First-principles data

ωB97M-V//ωB97X-D3(BJ) run on gaseous WCl4F finished: ground-state spin multiplicity = 2
transition-state theory on optB88-vdW//r²SCAN+rVV10 run on bare Mo(110), MoCl5 adsorbed on a full inhibitor layer of trichloro(propyl)silane (bound by Si(nPr)Cl3 → SiC3H7* + 3 Cl*; 2.0 per nm²), less one molecule per cell,, 1.54 nm² cell (remark: not checked against measurements; the inhibitors move aside, over an unknown barrier; the reference layer relaxed to a lower form; with estimated vibrations) finished: E_a(molecular desorption, 400 °C) in the Arrhenius rate law = 4.68 eV, base-10 logarithm of the rate constant for desorption of the intact molecule in s⁻¹ at 250 °C = -27.1, base-10 logarithm of the rate constant for desorption of the intact molecule in s⁻¹ at 400 °C = -17.0, base-10 logarithm of the rate constant for desorption of the intact molecule in s⁻¹ at 550 °C = -10.6
r²SCAN run on amorphous Ga2O3, O atom (bonded to 3 Ga; 3.75 Å from the defect) at interstitial H (charge -1; as H on metal; nearest metals Ga at 1.6 Å, Ga at 2.1 Å, Ga at 2.8 Å, Ga at 2.8 Å and Ga at 3.5 Å) (remark: not checked against measurements; a learned potential made the glass; usually not the lowest form at this charge; without the cell's charged background, about 0.2 eV higher per unit of positive charge; with the core hole its sign may differ) finished: O 1s binding energy shift without final-state effects, relative to the O average in the defect-free film = -0.55 eV, O 1s binding energy shift in the initial-state approximation, relative to the same atom without the defect = 0.04 eV
HSE06 ΔSCF on r²SCAN+rVV10 geometries run on (101) surface of α-cristobalite SiO2 with a single-silanol density of 4.9 nm⁻², C atom (in CH3AlCl; bonded to 3 H and Al) of the adsorbed product of the step O-H* + AlMe2Cl → O-AlMeCl* + CH4, coverage 0.61 per nm² (remark: its lab check passed, but had no case like this; the product may have lower forms) finished: C 1s core ionization energy (relative to the vacuum level of the surface with no adsorbate, calibrated using one experimental peak) = 289.31 eV
transition-state theory on PBE0-D3(BJ) run on the gas-phase reaction TiCp2Me2 + H2O → TiCpMe2(OH) + CpH (remark: not checked against measurements; the barrier from the reactants' complex may be much higher) finished: log10 of the pseudo-first-order rate coefficient (s⁻¹) at 200 °C under 100 Pa of the co-reactant = -6.8, log10 of the pseudo-first-order rate coefficient (s⁻¹) at 300 °C under 100 Pa of the co-reactant = -5.1, log10 of the pseudo-first-order rate coefficient (s⁻¹) at 400 °C under 100 Pa of the co-reactant = -3.8
r²SCAN+rVV10 run on bare Si(100), with buckled dimers (p(2×2)), C atom (bonded to 3 C) of intact adsorbed Pt(MeCp)Me3, coverage 0.85 per nm² (remark: partly dissociated, with a bond stretched by over 18%; at best metastable, as a reacted form is lower) finished: shortest C–C bond length = 1.37 Å, C-C bond length (max) = 1.49 Å, height above the topmost non-hydrogen atom of the adsorbate-free surface = 2.9 Å
r²SCAN run on C (Fd-3m), interstitial Ru finished: r_min(Ru–C), charge state q = +2 = 1.77 Å, r_min(Ru–C), charge state q = +1 = 1.77 Å, r_min(Ru–C), charge state q = -1 = 1.79 Å
transition-state theory on HSE06-D3(BJ)//r²SCAN+rVV10 run on amorphous HfO2 film surface with an areal OH density of 6.7/nm², pivalic acid adsorbed, 1.19 nm² cell, gas at 10 Pa (remark: not checked against measurements; one patch of a glass that a learned potential made) finished: log10 θ_eq of the intact molecule at 250 °C, neglecting reactions = 0.0
r²SCAN ΔSCF on r²SCAN+rVV10 geometries run on clean Rh(111), Cl atom (in Cl3Hf; bonded to Hf) of the adsorbed product of the step HfCl4 → HfCl3* + Cl*, coverage 1.01 per nm² (remark: not checked against measurements; the product may have lower forms) finished: Cl 2p3/2 binding energy shift relative to Cl bonded to Hf in gas-phase HfCl4 (work function of the adsorbate-free surface added) = -2.47 eV, Cl 2p3/2 initial-state shift vs. Hf-bound Cl in HfCl4(g), adsorbate-free surface work function added = -0.52 eV, core-hole screening part of the Cl 2p3/2 CLS relative to Cl bonded to Hf in an isolated HfCl4 molecule, with the pre-adsorption surface work function added to the binding energy = -1.95 eV
HSE06 run on Se substitutional at the Sn site of freestanding single-layer 1T-SnSe2 (remark: one charge is never the lowest in HSE06 (negative U); an unsure charge correction; a charge is only barely stable; such values missed their lab check) finished: (+2/+1) level relative to the valence band maximum = 0.24 eV, (+2/+1) level's depth below the conduction band minimum = 1.28 eV, ε(+2/+1) vs. vacuum = -6.34 eV
r²SCAN+rVV10 on rev-vdW-DF2 geometries run on bare W(110), ordered monolayer of the carboxylic acid C13H10O2 (R-COOH → RCOO* + ½ H2, R = biphenyl-4-yl) (remark: not checked against measurements; a small difference, which magnifies errors; at one density or more, a carboxylate has bent over, and binds through its carbon too) finished: reaction energy ΔE_r per molecule inserted into the monolayer (from 3.54 to 4.04 molecules/nm², negative if downhill) = -2.9 eV
r²SCAN+rVV10//rev-vdW-DF2 run on the reaction Al(N(CH3)2)2* → Al(N(CH3)2)* + N(CH3)2* on Al-terminated Al3Ta(110) (remark: this method puts whole depositions too far uphill) finished: reaction energy relative to isolated adsorbed species, without coadsorbate interactions = 0.61 eV
CCSD(T)//ωB97X-D3(BJ) run on abstraction AlH(CH3)2(g) + H(g) → Al(CH3)2(g) + H2(g) (remark: the same calculation in ωB97M-V missed its lab check on activation energies) finished: enthalpy of the doublet transition state relative to the separated reactants at 298 K = -36.3 kJ mol⁻¹
LAK on r²SCAN geometries run on amorphous InGaZnO4, Zn atom (bonded to 4 O; 3.46 Å from the defect) at an O vacancy holding one H (charge -1; as H on metal; the missing O was bonded to 3 In and 1 Ga; nearest metals In at 1.6 Å, In at 1.8 Å, In at 2.2 Å, Zn at 3.5 Å and Ga at 3.6 Å) (remark: such values missed their lab check; a learned potential made the glass; metals trap two of the electrons, and in HSE06 such forms are almost never as stable as charge +1) finished: ⁶⁷Zn NQCC (C_Q) = -14.4 MHz
r²SCAN molecular dynamics run on Si3N4 (trisilicon tetranitride), recoiling Si atom, β-Si3N4 structure, bonded to 4 N, 182-atom cell at 0 K, kicked about 3° off [10-10], 51° from pointing at a bonded neighbour, on a line that passes 1.1 Å from the Si atom 2.8 Å ahead, one trajectory after a recoil of 35.7 eV finished: PKA kinetic energy at t = 37.35 fs = 1.43 eV, PKA kinetic energy at t = 57.41 fs = 0.08 eV, PKA kinetic energy at t = 83.81 fs = 0.13 eV, PKA kinetic energy at t = 125.07 fs = 0.14 eV, PKA kinetic energy at t = 185.96 fs = 0.00 eV
harmonic transition-state theory on RPBE//rev-vdW-DF2 run on CH2CF2* → CHCF2* + H* on Ir(111) finished: log₁₀ of the forward rate constant k_f (s⁻¹) at 200 °C = 9.2, log₁₀ of the forward rate constant k_f (s⁻¹) at 300 °C = 9.8, log₁₀ of the forward rate constant k_f (s⁻¹) at 400 °C = 10.3, log10(k_rev/s⁻¹) at 300 °C, per site at unit coverages = 8.5, log10 of the reactive sticking probability at 300 °C = -3.0
rev-vdW-DF2 run on 0°-aligned WSe2 bilayer undergoing interlayer slip from AbA-BcB to AbA-CaC stacking, at -1% biaxial strain, sites lettered from the bottom, anions in capitals (remark: not checked against measurements) finished: a (fixed at the monolayer value for the given strain) = 3.266 Å, change in the electrostatic potential step (top vacuum minus bottom vacuum) = 98.5 mV, 2D switchable OOP polarization (half the absolute change in dipole moment per area) = 0.436 pC/m, 2D elastic stiffness constant C11 of the monolayer = 135.1 N/m, 2D elastic stiffness constant C12 of the monolayer = 24.2 N/m
BEEF-vdW on rev-vdW-DF2 geometries run on adsorbate-free TiN(100), ordered monolayer of the phosphonic acid C2H7O3P (R-PO(OH)2 → RPO3H* + ½ H2, R = ethyl) (remark: not checked against measurements; a small difference, which magnifies errors) finished: reaction energy ΔE_r per molecule inserted into the monolayer (from 3.20 to 3.74 molecules/nm², negative if downhill) = -2.1 eV, reaction energy ΔE_r per molecule inserted into the monolayer (from 3.74 to 4.48 molecules/nm², negative if downhill) = -2.8 eV
HISS run on a regular Ga-O bond near the interface of amorphous HfO2 on amorphous InGa3Zn2O8, 2.2 Å into the amorphous InGa3Zn2O8 from interface 1, total charge 0, reaction: Ga-O + HF → Ga-F + H-O (remark: one path at one site in one model; the bonds that change differ from those named; an end point may not be fully relaxed; more than one step, with one saddle converged; not checked against measurements) finished: transition-state energy relative to the isolated neutral site and gas-phase HF = 0.52 eV
B2GP-PLYP-D3(BJ)//ωB97X-D3(BJ) run on O⁻ formation from gaseous WO2I2 by electron-induced ion-pair dissociation, leaving WOI2⁺ (remark: not checked against measurements) finished: reaction threshold energy from thermochemistry at 0 K = 13.89 eV
r²SCAN+rVV10 run on polar orthorhombic (Pca21) HfO2 with Dy on 12.5% of the cation sites and compensating vacancies on 3.12% of the O sites, stress-free, one quasi-random Hf28Dy4O62 cell finished: average AIM (Bader) charge of Dy = 2.20 e, average AIM (Bader) charge of Hf = 2.72 e, average AIM (Bader) charge of O = -1.37 e
RPBE//rev-vdW-DF2 run on SiCl3CH2CHCH2* → SiCl2CH2CHCH2* + Cl* on the Si-terminated CoSi2(111) surface (remark: the reactant is unbound in this method, so this means little) finished: barrier height from the adsorbed reactant to the transition state = 1.22 eV
LC-ωPBE-D3(BJ)/SMD//B3LYP-D4 run on reaction of the HF2⁻ anion with Si(OSiH3)2(OCH3)–OSiH3 (model compound for SiO2) that cleaves the Si–O linkage in water, 3 further explicit waters, etchant at 1 mol/L, associative path (remark: this method missed its lab check) finished: Gibbs energy of activation at 25 °C taken as the largest increase from the reactants or any preceding minimum = 67.8 kJ mol⁻¹, log10 k (Eyring, per bond, k in s⁻¹, 25 °C, 1 M etchant) = 0.9
transition-state theory on optB88-vdW//r²SCAN+rVV10 run on bare Cu(111), reaction [C4H9S]* + HfI4 → I* + [C4H9S]HfI3 at a full inhibitor layer of butanethiol (bound by BuSH → C4H9S* + ½ H2; 6.1 per nm²), less one molecule per cell,, 1.48 nm² cell, gas at 10 Pa (remark: not checked against measurements; from a constrained structure, not a true saddle; with estimated vibrations) finished: Arrhenius activation energy at 250 °C, relative to the adsorbed state = 1.74 eV, log10(k/s⁻¹) from the adsorbed state at 250 °C = -3.0, log10 of the reactive sticking coefficient at 250 °C = -13.9
PBE0-D3(BJ)/SMD//B3LYP-D4 run on the aqueous cleavage of the Si-N bond of Si(NHSiH3)2(NH2)-NHSiH3 (a cluster model of silicon nitride) by HF, 3 further explicit waters, etchant at 1 mol/L, associative path (remark: this method missed its lab check) finished: free energy of the product complex with respect to the isolated reactants at 25 °C = -63.7 kJ mol⁻¹
rev-vdW-DF2//r²SCAN+rVV10 run on clean Ru(0001), reaction [C4H9S]* + Hf(OiPr)4 → OiPr* + [C4H9S]Hf(OiPr)3 (Hf(OiPr)4 = tetraisopropoxohafnium) at a full inhibitor layer of butanethiol (bound by BuSH → C4H9S* + ½ H2; 5.7 per nm²), less one molecule per cell,, 1.57 nm² cell (remark: not checked against measurements; a structure isn't fully relaxed; from a constrained structure, not a true saddle) finished: ΔE‡ relative to the separated reactants = 4.64 eV, barrier height measured from the adsorbed state = 5.48 eV
PBEsol on rescaled r²SCAN geometries (VASP) run on InSb (F-43m), Ge on In's site at the intrinsic stacking fault on (111), charge +1 (remark: not checked against measurements; uncertain by about 0.005 eV from the potential step across the fault) finished: dopant segregation energy at the site closest to the fault plane, taken from the side of the polar fault with the lower dopant energy, negative values meaning segregation is favored = 0.011 eV, minimum segregation energy over sites near the planar fault, for the side of the polar fault on which the defect has the lower energy, negative if bound to the fault = 0.008 eV
scalar-relativistic CCSD(T) run on an isolated pair of neutral Br and Kr atoms, lowest electronic state found, classical scattering by the repulsive part of the potential, by centre-of-mass energy (remark: not checked against measurements) finished: MTCS at 100 eV = 4.76 Å², MTCS at 300 eV = 2.84 Å², MTCS at 1000 eV = 1.48 Å²
HSE06 run on wurtzite GaN with 8.33% Li and 16.7% Hf on the cation sublattice, stress-free, one quasi-random Ga36Hf8Li4N48 cell (remark: the same calculation in r2SCAN+rVV10 missed its lab check) finished: basal-plane high-frequency permittivity ε_∞,11, 3 ∥ c = 5.30, ion-clamped dielectric constant parallel to c = 5.47
ωB97M-V//PBE0-D3(BJ) run on gaseous GaCl finished: ground-state spin multiplicity = 1
r²SCAN run on alpha-aluminium oxide (No. 167), O self-interstitial paired with Si at the Al position (O_i–Si_Al), charge +1 finished: Q_O (Bader, single atom at r = 2.5 Å from the defect centre) = -1.67 e, Q_Al (Bader, single atom at r = 2.8 Å from the defect centre) = 2.51 e, Q_Al (Bader, single atom at r = 2.9 Å from the defect centre) = 2.52 e, Q_O (Bader, single atom at r = 2.9 Å from the defect centre) = -1.67 e, ⟨q_Bader⟩ over 2 O atoms at 3.0 Å from the defect centre = -1.67 e, ⟨q_Bader⟩ over 3 Al atoms at 3.2 Å from the defect centre = 2.51 e
rev-vdW-DF2 run on reaction SiHN(C(CH3)(NCH3))(CH3)* → Me-amd* + SiH* on Sc/Si-terminated ScSi(010) (axes c < a < b), Me-amd: N,N'-dimethylacetamidinate (remark: not checked against measurements; the program warned about an electronic state) finished: reaction energy relative to isolated adsorbed species, without coadsorbate interactions = -1.09 eV